First-principles data

| Crystal | System | Functional | Remark | Result |
|---|---|---|---|---|
| 6-layer stack of H-MoTe2 in AbA BcB AbA BcB AbA BcB stacking | site order: bottom to top, uppercase = anion | DFT (LDA) | not checked against measurements | van der Waals gap between the facing atomic planes of layers 1 and 2 from the bottom 3.329 angstrom; van der Waals gap between the facing atomic planes of layers 2 and 3 from the bottom 3.345 angstrom; van der Waals gap between the facing atomic planes of layers 3 and 4 from the bottom 3.347 angstrom; van der Waals gap between the facing atomic planes of layers 4 and 5 from the bottom 3.345 angstrom; van der Waals gap between the facing atomic planes of layers 5 and 6 from the bottom 3.335 angstrom |
| a 5-layer stack of WS2 in AbA BaB CbC BcB CbC stacking | sites lettered from the bottom, anions in capitals | optB86b-vdW | not checked against measurements | van der Waals gap between the facing atomic planes of layers 1 and 2 from the bottom 3.076 angstrom; van der Waals gap between the facing atomic planes of layers 2 and 3 from the bottom 3.067 angstrom; van der Waals gap between the facing atomic planes of layers 3 and 4 from the bottom 3.076 angstrom; van der Waals gap between the facing atomic planes of layers 4 and 5 from the bottom 3.076 angstrom |
| a 4-layer stack of WSe2 in AbA BcB AbA BcB stacking | sites lettered from the bottom, anions in capitals | optB86b-vdW | not checked against measurements | van der Waals gap between the facing atomic planes of layers 1 and 2 from the bottom 3.198 angstrom; van der Waals gap between the facing atomic planes of layers 2 and 3 from the bottom 3.199 angstrom; van der Waals gap between the facing atomic planes of layers 3 and 4 from the bottom 3.200 angstrom |
| AbA-BcB-AbA-BcB-AbA-BcB-stacked 6-layer MoS₂ | site order: bottom to top, uppercase = anion | rev-vdW-DF2 | not checked against measurements | van der Waals gap between the facing atomic planes of layers 1 and 2 from the bottom 3.015 angstrom; van der Waals gap between the facing atomic planes of layers 2 and 3 from the bottom 3.015 angstrom; van der Waals gap between the facing atomic planes of layers 3 and 4 from the bottom 3.015 angstrom; van der Waals gap between the facing atomic planes of layers 4 and 5 from the bottom 3.015 angstrom; van der Waals gap between the facing atomic planes of layers 5 and 6 from the bottom 3.017 angstrom |